Relaxed structures from a DFT study of interstitial O near the interface of amorphous Al2O3 on β-Ga2O3(-201)

They can include metastable forms and reference structures, such as a clean host or a free molecule. Learned potentials proposed many of the starting structures, and made any amorphous part.

A periodic cell (Al48Ga60O163, charge +2), relaxed in r2SCAN:
271
Lattice="10.5862 0 0 0.3246 10.5813 0 0 0 25.3893" pbc="T T T"
Al 0.455 9.937 0.044
Ga 5.954 8.692 0.144
Ga 3.67 6.664 0.22
Ga 7.828 0.15 0.443
Ga 9.876 2.257 0.359
Ga 1.69 4.234 0.469
O 3.383 4.86 0.809
O 5.446 6.943 0.779
O 7.606 9.07 1.028
O 0.985 2.663 1.085
O 0.397 5.513 1.073
O 4.757 9.959 1.101
O 9.589 0.473 1.184
O 3.881 1.915 1.239
O 6.204 4.02 1.152
O 8.383 6.134 1.163
O 6.65 1.44 1.257
O 2.603 7.703 1.276
O 10.488 8.495 1.305
O 1.846 10.433 1.311
O 8.811 3.394 1.402
Ga 6.469 5.881 2.013
Ga 4.347 3.762 2.082
Ga 2.082 1.601 2.237
Ga 1.041 7.189 2.247
Ga 8.698 8.023 2.189
Ga 3.208 9.278 2.175
Ga 5.069 0.798 2.426
Ga 7.273 2.902 2.485
Ga 9.386 4.95 2.486
Ga 10.848 10.114 2.639
O 2.767 3.218 3.145
O 4.945 5.314 3.111
O 7.122 7.363 3.143
O 3.323 0.386 3.295
O 5.512 2.527 3.329
O 9.901 6.718 3.253
O 7.669 4.64 3.353
O 2.083 6.03 3.41
O 4.295 8.187 3.402
O 1.499 8.833 3.4
O 9.262 9.447 3.449
O 0.637 1.078 3.486
O 6.466 10.253 3.492
O 8.336 1.764 3.585
O 10.533 3.927 3.557
Ga 3.792 6.497 3.95
Ga 5.992 8.537 4.009
Ga 10.017 2.267 4.144
Ga 1.669 4.36 4.063
Ga 7.799 0.103 4.151
Ga 9.775 6.88 5.129
Ga 3.217 0.517 5.155
Ga 5.404 2.639 5.192
Ga 7.582 4.763 5.206
Ga 1.404 8.951 5.244
O 4.921 0.95 5.708
O 7.102 3.074 5.743
O 9.288 5.202 5.715
O 0.875 7.271 5.724
O 3.092 9.426 5.737
O 3.688 6.6 5.848
O 2.084 1.719 5.942
O 4.248 3.839 5.913
O 1.517 4.484 5.92
O 6.426 5.963 5.922
O 8.625 8.056 5.93
O 5.88 8.707 5.886
O 7.706 0.259 5.987
O 9.892 2.392 5.987
O 10.814 10.169 5.96
Ga 4.879 5.373 6.921
Ga 1.931 6.223 6.936
Ga 7.071 7.488 6.94
Ga 4.127 8.345 6.924
Ga 0.527 1.138 6.966
Ga 8.132 2.025 7.008
Ga 2.711 3.248 6.953
Ga 10.317 4.137 6.969
Ga 9.252 9.593 6.967
Ga 6.279 10.48 6.969
O 2.559 7.771 7.932
O 9.348 0.779 7.985
O 6.578 1.435 8.005
O 0.953 2.9 7.973
O 8.763 3.566 8.008
O 3.145 5.008 7.954
O 0.379 5.65 7.981
O 5.301 7.114 7.954
O 7.481 9.222 7.973
O 4.743 9.881 7.973
O 1.575 0.071 8.189
O 3.756 2.188 8.192
O 5.92 4.314 8.196
O 8.102 6.416 8.189
O 10.296 8.523 8.181
Ga 3.272 0.504 8.746
Ga 9.803 6.846 8.739
Ga 1.411 8.962 8.719
Ga 5.436 2.639 8.785
Ga 7.603 4.753 8.789
Ga 9.233 0.915 9.839
Ga 0.834 3.036 9.826
Ga 3.047 5.114 9.815
Ga 5.208 7.235 9.815
Ga 7.376 9.356 9.834
O 0.353 1.351 10.376
O 2.535 3.448 10.391
O 4.721 5.571 10.424
O 6.901 7.663 10.382
O 9.075 9.805 10.362
O 3.164 0.63 10.611
O 8.078 2.099 10.634
O 5.337 2.76 10.65
O 10.249 4.21 10.619
O 1.889 6.31 10.571
O 9.707 6.972 10.601
O 4.068 8.434 10.608
O 1.31 9.086 10.574
O 6.229 10.558 10.614
O 7.511 4.877 10.661
Ga 1.413 0.278 11.582
Ga 6.529 1.509 11.646
Ga 3.573 2.399 11.648
Ga 0.322 5.741 11.593
Ga 2.513 7.844 11.575
Ga 10.133 8.727 11.555
Ga 4.686 9.977 11.631
Ga 8.705 3.636 11.66
Ga 5.739 4.515 11.699
Ga 7.919 6.596 11.659
O 8.523 8.185 12.531
O 10.748 10.293 12.535
O 2.021 1.803 12.642
O 0.797 7.466 12.605
O 4.766 1.162 12.7
O 6.97 3.291 12.73
O 4.175 3.937 12.666
O 6.356 6.062 12.704
O 2.901 9.611 12.651
O 1.335 4.682 12.828
O 9.157 5.442 12.752
O 7.566 0.431 12.859
O 9.74 2.562 12.854
O 3.483 6.845 12.937
O 5.726 8.921 12.862
Ga 9.275 0.863 13.363
Ga 0.85 3.008 13.379
Ga 3.012 5.133 13.429
Ga 7.426 9.334 13.442
Ga 5.184 7.274 13.452
Al 0.747 7.519 14.37
O 9.963 8.71 14.405
Al 2.78 9.788 14.414
Al 4.683 1.227 14.495
Al 6.919 3.381 14.524
Al 9.153 5.556 14.567
O 4.446 10.176 14.937
O 6.308 1.764 14.98
O 8.568 3.933 15.049
O 0.226 5.994 15.082
O 2.154 8.278 15.137
O 1.298 0.291 15.192
O 9.098 0.981 15.212
O 0.752 2.962 15.225
O 5.685 4.522 15.209
O 3.546 2.337 15.339
O 2.901 5.083 15.251
O 5.349 7.383 15.316
O 7.302 9.478 15.304
O 8.02 6.71 15.358
O 9.973 8.802 15.832
Al 6.426 6.055 15.902
Al 1.891 1.778 15.999
Al 7.295 0.727 16.138
Al 4.074 3.922 16.085
Al 9.645 2.836 16.204
Al 5.528 9.078 16.159
Al 10.469 10.522 16.333
Al 1.37 5.196 16.438
Al 8.32 8.257 16.538
Al 2.29 8.379 16.948
O 7.943 2.368 16.999
O 5.63 0.166 17.056
O 0.098 1.484 17.197
O 10.474 4.249 17.191
O 1.478 6.839 17.35
O 3.91 9.097 17.251
O 8.68 10.336 17.341
O 2.646 4.203 17.416
O 6.898 5.287 17.415
O 6.686 8.129 17.404
O 1.05 9.569 17.52
O 2.626 1.127 17.563
O 5.085 3.523 17.681
O 9.249 7.211 17.79
Al 4.085 0.176 17.91
Al 6.958 3.444 18.073
Al 1.124 0.55 18.328
Al 8.164 5.946 18.423
Al 3.79 4.134 18.725
Al 0.315 7.412 18.718
Al 7.722 0.515 18.884
Al 10.204 4.125 18.922
O 8.446 4.259 19
O 6.62 1.93 19.177
Al 6.563 8.272 19.176
O 10.68 5.763 19.586
O 4.348 0.46 19.668
O 4.135 5.578 19.672
O 2.03 7.911 19.665
O 4.855 8.358 19.725
O 7.419 6.806 19.773
O 7.497 9.629 19.778
O 0.448 2.887 19.869
O 10.242 8.631 19.94
O 1.117 0.207 19.989
O 9.101 0.706 19.954
O 3.458 2.955 20.005
Al 3.551 7.186 20.133
Al 5.174 2.082 20.283
Al 1.92 3.099 20.84
Al 4.383 9.734 20.811
Al 1.203 9.114 20.903
Al 10.527 1.3 20.963
O 5.787 3.728 20.963
Al 8.996 9.602 20.956
Al 4.995 5.311 21.347
Al 0.296 5.826 21.336
Al 7.945 6.495 21.441
O 1.639 4.678 21.693
O 4.051 6.87 21.813
O 2.883 9.45 21.78
O 9.209 5.246 21.856
O 10.572 10.245 21.948
O 5.37 1.481 21.973
O 1.542 1.846 21.974
O 0.853 7.356 22.007
O 8.617 8.036 21.965
O 6.366 6.236 22.116
O 5.521 9.32 22.09
O 9.469 2.215 22.238
O 8.117 10.579 22.334
Al 6.127 0.077 22.759
Al 5.585 3.137 22.773
O 4.263 4.399 22.759
Al 5.446 7.65 22.848
Al 8.864 3.745 22.913
Al 2.631 4.766 23.193
Al 9.234 0.653 23.258
O 7.171 3.696 23.493
Al 3.083 9.418 23.578
Al 1.727 1.727 23.706
Al 8.609 8.272 23.732
Al 0.959 7.378 23.752
O 6.892 7.967 24.005
O 3.041 0.538 24.109
O 2.047 3.413 24.167
O 2.179 6.149 24.213
O 4.245 8.165 24.199
O 9.851 7.027 24.254
O 1.504 8.962 24.265
O 0.22 1.032 24.362
O 5.258 2.408 24.412
O 9.743 4.136 24.409
O 9.395 9.725 24.414
O 6.183 10.501 24.507
O 8.253 1.668 24.677
Al 4.473 0.963 25.162
Al 6.81 2.871 25.159
Al 9.578 5.639 25.31

A periodic cell (Al48Ga60O163, charge +1, net moment 1 μB), relaxed in r2SCAN:
271
Lattice="10.5862 0 0 0.3246 10.5813 0 0 0 25.3893" pbc="T T T"
Al 0.445 9.933 0.046
Ga 5.948 8.684 0.147
Ga 3.665 6.66 0.232
Ga 7.814 0.146 0.439
Ga 9.867 2.252 0.361
Ga 1.684 4.228 0.478
O 3.376 4.856 0.809
O 5.435 6.941 0.783
O 7.603 9.065 1.022
O 0.979 2.653 1.081
O 0.39 5.506 1.072
O 4.751 9.955 1.103
O 9.578 0.469 1.178
O 3.875 1.911 1.242
O 6.195 4.017 1.158
O 8.377 6.128 1.162
O 6.643 1.439 1.254
O 2.592 7.702 1.274
O 10.48 8.492 1.302
O 1.838 10.429 1.31
O 8.798 3.393 1.393
Ga 6.453 5.882 2.019
Ga 4.341 3.761 2.086
Ga 2.075 1.596 2.239
Ga 1.034 7.188 2.249
Ga 8.687 8.021 2.19
Ga 3.202 9.274 2.175
Ga 5.061 0.793 2.429
Ga 7.266 2.899 2.486
Ga 9.375 4.948 2.487
Ga 10.84 10.112 2.639
O 2.758 3.215 3.141
O 4.939 5.306 3.117
O 7.118 7.357 3.145
O 3.315 0.381 3.297
O 5.507 2.519 3.332
O 9.896 6.716 3.252
O 7.666 4.632 3.356
O 2.078 6.026 3.405
O 4.291 8.181 3.4
O 1.492 8.831 3.401
O 9.255 9.445 3.445
O 0.628 1.075 3.482
O 10.527 3.921 3.548
O 6.462 10.247 3.49
O 8.332 1.758 3.58
Ga 3.787 6.49 3.949
Ga 5.988 8.529 4.01
Ga 10.011 2.263 4.144
Ga 1.662 4.357 4.061
Ga 7.794 0.099 4.152
Ga 9.77 6.88 5.13
Ga 3.214 0.513 5.159
Ga 5.402 2.635 5.196
Ga 7.578 4.762 5.209
Ga 1.398 8.949 5.246
O 4.92 0.944 5.708
O 7.1 3.07 5.742
O 9.288 5.198 5.708
O 0.872 7.268 5.719
O 3.089 9.42 5.734
O 3.683 6.594 5.845
O 2.082 1.717 5.941
O 4.246 3.834 5.915
O 1.516 4.481 5.916
O 6.423 5.96 5.921
O 8.62 8.057 5.926
O 5.876 8.703 5.886
O 7.702 0.258 5.987
O 9.891 2.391 5.985
O 10.809 10.17 5.957
Ga 4.878 5.37 6.921
Ga 1.929 6.221 6.934
Ga 7.071 7.484 6.942
Ga 4.124 8.343 6.923
Ga 0.527 1.134 6.967
Ga 8.13 2.023 7.01
Ga 2.709 3.244 6.954
Ga 10.315 4.135 6.969
Ga 9.249 9.59 6.969
Ga 6.278 10.476 6.975
O 5.295 7.108 7.949
O 2.557 7.767 7.929
O 9.348 0.779 7.982
O 6.576 1.434 8.005
O 0.954 2.9 7.97
O 8.762 3.564 8.007
O 3.144 5.004 7.954
O 0.381 5.646 7.976
O 7.479 9.22 7.973
O 4.74 9.878 7.972
O 1.578 0.063 8.182
O 3.757 2.183 8.191
O 5.92 4.309 8.194
O 8.109 6.407 8.176
O 10.301 8.516 8.169
Ga 3.27 0.5 8.749
Ga 9.805 6.842 8.735
Ga 1.411 8.958 8.72
Ga 5.435 2.637 8.788
Ga 7.603 4.753 8.789
Ga 9.239 0.917 9.841
Ga 0.836 3.039 9.825
Ga 3.047 5.112 9.817
Ga 5.2 7.234 9.811
Ga 7.38 9.346 9.843
O 9.083 9.805 10.342
O 0.358 1.358 10.367
O 2.538 3.446 10.391
O 4.722 5.567 10.422
O 6.889 7.655 10.366
O 3.167 0.629 10.613
O 8.083 2.099 10.64
O 10.252 4.21 10.622
O 1.894 6.307 10.575
O 9.715 6.966 10.591
O 4.066 8.433 10.611
O 1.313 9.083 10.572
O 6.233 10.556 10.617
O 5.34 2.758 10.653
O 7.512 4.875 10.66
Ga 1.408 0.281 11.577
Ga 6.536 1.503 11.65
Ga 0.32 5.747 11.596
Ga 7.916 6.605 11.648
Ga 2.509 7.846 11.579
Ga 10.126 8.732 11.562
Ga 4.694 9.971 11.633
Ga 3.574 2.398 11.651
Ga 8.709 3.64 11.665
Ga 5.742 4.515 11.701
O 8.512 8.19 12.483
O 10.752 10.301 12.519
O 2.025 1.802 12.645
O 0.798 7.467 12.609
O 4.771 1.165 12.703
O 6.973 3.291 12.735
O 4.175 3.939 12.668
O 6.359 6.06 12.704
O 2.907 9.613 12.651
O 1.337 4.682 12.83
O 9.158 5.442 12.751
O 7.567 0.429 12.87
O 9.741 2.562 12.861
O 3.49 6.848 12.937
O 5.735 8.924 12.871
Ga 9.282 0.854 13.358
Ga 0.853 3.007 13.378
Ga 3.012 5.14 13.429
Ga 5.192 7.276 13.45
Ga 7.455 9.314 13.444
Al 0.714 7.546 14.377
O 9.924 8.689 14.41
Al 2.787 9.786 14.41
Al 4.695 1.226 14.496
Al 6.928 3.383 14.528
Al 9.157 5.563 14.568
O 4.447 10.182 14.946
O 6.318 1.765 14.989
O 8.577 3.936 15.053
O 0.233 5.996 15.086
O 2.151 8.281 15.133
O 1.304 0.291 15.194
O 9.115 0.973 15.215
O 0.761 2.963 15.228
O 5.694 4.522 15.215
O 3.557 2.337 15.342
O 2.91 5.083 15.252
O 5.353 7.383 15.317
O 7.301 9.481 15.306
O 8.026 6.71 15.369
Al 6.436 6.059 15.907
O 9.979 8.809 15.86
Al 1.904 1.785 16.002
Al 7.322 0.721 16.131
Al 4.084 3.923 16.085
Al 9.648 2.83 16.207
Al 5.541 9.078 16.157
Al 10.545 10.506 16.279
Al 1.374 5.195 16.43
Al 8.341 8.284 16.552
Al 2.305 8.371 16.938
O 7.955 2.363 17.007
O 5.643 0.161 17.075
O 0.112 1.472 17.193
O 10.48 4.245 17.195
O 3.924 9.088 17.253
O 2.648 4.194 17.413
O 6.899 5.282 17.421
O 1.494 6.834 17.356
O 6.691 8.121 17.408
O 8.659 10.315 17.354
O 1.083 9.561 17.522
O 2.637 1.124 17.564
O 5.088 3.519 17.688
O 9.256 7.211 17.805
Al 4.093 0.168 17.911
Al 6.964 3.435 18.076
Al 1.135 0.538 18.323
Al 8.163 5.948 18.422
Al 3.789 4.129 18.723
Al 0.32 7.419 18.711
Al 7.67 0.486 18.859
Al 10.206 4.132 18.924
O 8.449 4.262 19.005
O 6.624 1.921 19.19
Al 6.55 8.258 19.176
O 10.682 5.771 19.591
O 4.346 0.456 19.671
O 4.118 5.575 19.675
O 2.013 7.913 19.683
O 4.843 8.351 19.731
O 7.413 6.799 19.778
O 7.481 9.614 19.792
O 9.081 0.697 19.948
O 0.441 2.895 19.884
O 10.228 8.658 19.937
O 1.091 0.219 19.987
O 3.451 2.952 20.006
Al 3.536 7.182 20.143
Al 5.177 2.088 20.289
Al 1.919 3.106 20.848
Al 4.38 9.732 20.814
Al 1.195 9.128 20.908
Al 10.544 1.308 20.984
O 5.782 3.73 20.97
Al 8.971 9.576 20.98
Al 0.287 5.828 21.342
Al 4.983 5.305 21.351
Al 7.932 6.484 21.446
O 1.633 4.684 21.7
O 4.037 6.867 21.82
O 2.875 9.458 21.782
O 9.201 5.241 21.855
O 10.56 10.25 21.947
O 5.363 1.48 21.976
O 1.541 1.852 21.983
O 0.831 7.364 22.011
O 8.608 8.023 21.975
O 6.353 6.234 22.116
O 5.513 9.318 22.094
O 9.451 2.207 22.224
O 8.105 10.58 22.325
Al 6.116 0.077 22.765
Al 5.577 3.139 22.777
O 4.251 4.398 22.765
Al 8.855 3.739 22.911
Al 5.436 7.646 22.855
Al 2.624 4.77 23.203
Al 9.222 0.652 23.261
O 7.166 3.7 23.496
Al 3.077 9.42 23.583
Al 1.722 1.731 23.716
Al 8.594 8.258 23.747
Al 0.948 7.379 23.756
O 6.879 7.958 24.007
O 3.036 0.539 24.113
O 2.04 3.416 24.172
O 2.169 6.154 24.214
O 4.234 8.167 24.199
O 9.842 7.019 24.259
O 1.494 8.964 24.261
O 0.21 1.032 24.357
O 5.253 2.411 24.412
O 9.742 4.13 24.4
O 9.386 9.719 24.405
O 6.178 10.495 24.511
O 8.244 1.662 24.669
Al 4.475 0.967 25.164
Al 6.8 2.873 25.162
Al 9.571 5.626 25.312

A periodic cell (Al48Ga60O163), relaxed in r2SCAN:
271
Lattice="10.5862 0 0 0.3246 10.5813 0 0 0 25.3893" pbc="T T T"
Al 0.448 9.924 0.032
Ga 5.962 8.677 0.13
Ga 3.668 6.652 0.217
Ga 9.869 2.25 0.347
Ga 7.824 0.138 0.426
Ga 1.681 4.227 0.447
O 3.372 4.849 0.816
O 5.439 6.937 0.785
O 7.598 9.069 1.036
O 0.975 2.663 1.088
O 0.386 5.507 1.073
O 4.753 9.945 1.104
O 9.584 0.463 1.18
O 3.873 1.902 1.239
O 6.2 4.011 1.158
O 8.379 6.128 1.166
O 6.646 1.429 1.263
O 2.603 7.689 1.283
O 10.483 8.486 1.311
O 1.842 10.423 1.312
O 8.812 3.382 1.413
Ga 6.457 5.881 2.019
Ga 4.34 3.759 2.084
Ga 2.076 1.597 2.231
Ga 1.037 7.183 2.248
Ga 8.69 8.021 2.188
Ga 3.208 9.27 2.17
Ga 5.067 0.789 2.419
Ga 7.271 2.896 2.482
Ga 9.385 4.943 2.481
Ga 10.843 10.11 2.632
O 4.94 5.306 3.123
O 2.765 3.209 3.156
O 7.121 7.357 3.155
O 3.319 0.382 3.298
O 5.507 2.523 3.333
O 9.898 6.714 3.259
O 7.668 4.636 3.358
O 2.079 6.028 3.421
O 4.293 8.185 3.412
O 1.494 8.832 3.406
O 0.631 1.074 3.487
O 9.26 9.444 3.454
O 6.46 10.252 3.504
O 8.331 1.761 3.595
O 10.529 3.926 3.568
Ga 3.79 6.494 3.955
Ga 5.991 8.533 4.016
Ga 10.014 2.263 4.149
Ga 1.667 4.356 4.069
Ga 7.798 0.099 4.157
Ga 9.771 6.892 5.133
Ga 3.212 0.53 5.157
Ga 5.396 2.654 5.194
Ga 7.575 4.776 5.209
Ga 1.4 8.965 5.25
O 4.916 0.964 5.713
O 7.094 3.087 5.748
O 9.283 5.215 5.721
O 0.87 7.286 5.733
O 3.089 9.439 5.744
O 4.243 3.854 5.929
O 1.513 4.499 5.928
O 6.428 5.976 5.939
O 3.686 6.615 5.859
O 8.626 8.069 5.944
O 5.881 8.718 5.896
O 7.705 0.268 5.996
O 2.08 1.73 5.954
O 9.888 2.399 5.995
O 10.812 10.18 5.974
Ga 4.874 5.393 6.938
Ga 1.923 6.244 6.95
Ga 4.124 8.363 6.938
Ga 0.526 1.148 6.983
Ga 8.129 2.038 7.014
Ga 2.703 3.265 6.968
Ga 10.312 4.156 6.981
Ga 7.075 7.501 6.958
Ga 9.255 9.601 6.986
Ga 6.279 10.494 6.975
O 2.554 7.791 7.947
O 9.344 0.79 8.001
O 6.572 1.455 8.006
O 0.948 2.921 7.98
O 8.756 3.583 8.011
O 3.136 5.037 7.973
O 0.374 5.673 7.995
O 5.305 7.138 7.972
O 7.484 9.242 7.988
O 4.741 9.901 7.977
O 1.574 0.074 8.2
O 3.753 2.201 8.193
O 5.919 4.331 8.2
O 8.112 6.435 8.206
O 10.3 8.534 8.206
Ga 3.267 0.52 8.757
Ga 5.429 2.659 8.787
Ga 7.602 4.774 8.799
Ga 9.805 6.862 8.787
Ga 1.411 8.972 8.763
Ga 0.833 3.084 9.84
Ga 3.025 5.179 9.843
Ga 5.215 7.278 9.841
Ga 9.246 0.931 9.862
Ga 7.386 9.386 9.852
O 0.363 1.393 10.368
O 2.542 3.493 10.379
O 4.715 5.609 10.422
O 6.905 7.706 10.418
O 9.079 9.827 10.401
O 5.906 0.017 10.609
O 3.166 0.663 10.616
O 8.091 2.128 10.644
O 5.336 2.791 10.648
O 10.254 4.276 10.607
O 1.871 6.376 10.621
O 9.702 7.017 10.648
O 4.056 8.472 10.613
O 1.301 9.117 10.618
O 7.504 4.909 10.664
Ga 1.408 0.33 11.6
Ga 6.528 1.547 11.647
Ga 2.5 7.901 11.638
Ga 4.69 10.011 11.63
Ga 3.575 2.446 11.652
Ga 8.716 3.691 11.652
Ga 5.743 4.554 11.697
Ga 0.308 5.796 11.659
Ga 7.932 6.656 11.705
Ga 10.13 8.775 11.657
O 10.739 10.383 12.542
O 2.028 1.858 12.621
O 4.769 1.191 12.706
O 6.968 3.308 12.726
O 4.177 3.985 12.659
O 6.357 6.093 12.694
O 0.738 7.537 12.737
O 8.582 8.191 12.666
O 2.907 9.645 12.662
O 9.773 2.635 12.835
O 1.372 4.71 12.804
O 9.149 5.437 12.754
O 5.741 8.941 12.839
O 7.56 0.464 12.858
O 3.502 6.883 12.937
Ga 9.253 0.957 13.339
Ga 0.881 3.054 13.402
Ga 7.43 9.36 13.444
Ga 3.022 5.185 13.452
Ga 5.202 7.303 13.463
Al 2.825 9.781 14.431
Al 4.707 1.22 14.507
Al 6.918 3.381 14.519
Al 0.637 7.604 14.543
Al 9.14 5.519 14.585
O 10.285 9.328 14.732
O 4.489 10.16 14.929
O 6.335 1.758 14.986
O 0.244 5.911 15.032
O 1.434 0.425 15.118
O 8.56 3.891 15.059
O 9.159 1.135 15.195
O 0.826 3.068 15.245
O 5.683 4.513 15.191
O 2.188 8.279 15.153
O 3.596 2.348 15.338
O 2.94 5.101 15.269
O 7.966 6.621 15.314
O 5.335 7.381 15.319
O 7.302 9.486 15.288
O 9.931 8.244 15.691
Al 6.417 6.042 15.904
Al 10.734 10.58 16.019
Al 7.307 0.703 16.146
Al 1.955 1.88 16.06
Al 4.106 3.924 16.073
Al 9.621 2.798 16.206
Al 5.532 9.068 16.166
Al 1.329 5.113 16.384
Al 8.342 8.362 16.614
Al 2.308 8.323 16.963
O 5.623 0.151 17.052
O 0.163 1.483 17.116
O 7.952 2.289 17.068
O 10.415 4.219 17.195
O 1.456 6.784 17.325
O 3.922 9.072 17.259
O 1.058 9.572 17.332
O 8.655 10.21 17.265
O 2.592 4.087 17.378
O 6.864 5.247 17.416
O 6.676 8.109 17.396
O 2.637 1.098 17.576
O 5.058 3.517 17.663
O 9.222 7.171 17.793
Al 4.089 0.151 17.926
Al 6.933 3.394 18.1
Al 1.091 0.48 18.272
Al 8.129 5.914 18.406
Al 3.744 4.081 18.701
Al 0.281 7.355 18.71
Al 7.746 0.511 18.842
Al 10.171 4.09 18.924
O 8.414 4.238 19.015
O 6.581 1.896 19.166
Al 6.559 8.252 19.169
O 10.685 5.711 19.58
O 2.058 7.897 19.6
O 4.347 0.424 19.682
O 4.096 5.531 19.65
O 4.857 8.322 19.726
O 7.5 9.607 19.738
O 7.393 6.773 19.763
O 1.129 0.16 19.934
O 9.097 0.671 19.907
O 0.428 2.854 19.857
O 10.268 8.57 19.909
O 3.445 2.917 19.997
Al 3.549 7.15 20.113
Al 5.179 2.051 20.287
Al 1.902 3.049 20.826
Al 1.194 9.095 20.833
Al 4.367 9.697 20.806
Al 10.491 1.255 20.9
Al 9.026 9.58 20.875
O 5.777 3.704 20.968
Al 4.983 5.277 21.336
Al 0.289 5.791 21.328
Al 7.939 6.467 21.426
O 1.626 4.63 21.686
O 4.045 6.837 21.795
O 2.869 9.408 21.768
O 9.201 5.214 21.851
O 8.618 8.004 21.93
O 10.574 10.217 21.916
O 5.375 1.458 21.982
O 1.543 1.796 21.955
O 0.875 7.3 22
O 6.36 6.207 22.108
O 5.503 9.296 22.091
O 9.469 2.188 22.24
O 8.118 10.52 22.333
Al 6.131 0.046 22.75
Al 5.581 3.119 22.768
O 4.255 4.383 22.766
Al 5.444 7.62 22.837
Al 8.864 3.71 22.907
Al 9.239 0.626 23.221
Al 2.618 4.737 23.179
O 7.167 3.683 23.495
Al 3.073 9.389 23.559
Al 1.717 1.698 23.679
Al 0.953 7.352 23.735
Al 8.601 8.278 23.68
O 6.891 7.953 23.993
O 3.034 0.509 24.101
O 2.041 3.382 24.159
O 2.161 6.111 24.22
O 9.84 7.023 24.243
O 4.232 8.131 24.188
O 1.5 8.933 24.264
O 0.219 1.009 24.36
O 5.247 2.401 24.414
O 9.736 4.126 24.412
O 9.397 9.711 24.409
O 6.176 10.482 24.505
O 8.245 1.658 24.68
Al 4.467 0.952 25.148
Al 6.797 2.86 25.152
Al 9.567 5.639 25.301
